DFT results

| Formula | Symmetry | Case | Theory | Result |
|---|---|---|---|---|
| MgZn3Se4 | P-4m2 | on the lattice of MgZn3S4 | HSE06 | calculated minimum direct band gap 3.342 eV |
| K2AlInO4 | P2/m | - | DD-RSH-CAM+SOC | calculated minimum direct band gap 6.381 eV |
| RuIn$_{3}$ | No. 136 | [110] axis strained by +2.4%, remaining dimensions unchanged | HSE06 | calculated minimum direct band gap 1.004 eV |
| KScSe$_{2}$ | No. 164 | - | DD-RSH-CAM | calculated minimum direct band gap 3.330 eV |
| HfZrSnS$_{6}$ | No. 8 | +2% (001) biaxial strain, out-of-plane dimension fixed | CAM-B3LYP | calculated minimum direct band gap 4.842 eV |
| Cd$_{2}$ZnSeTe$_{2}$ | No. 119 | sheared by +3.6% between the [001] and [100] axes | r²SCAN | calculated minimum direct band gap 1.036 eV |
| Na3PS3 | R3m | - | GW (G0W0 from LDA) | calculated minimum direct band gap 4.063 eV |
| In$_{5}$GaAs$_{2}$Sb$_{4}$ | No. 5 | - | HISS | calculated minimum direct band gap 0.546 eV; hole effective mass (harmonic mean over directions) 0.085 m_0 |